Computed values

When MgCa₃O₄ [Pm3̄m] is calculated with r²SCAN, the net magnetization is 0.00 Bohr magnetons per atom.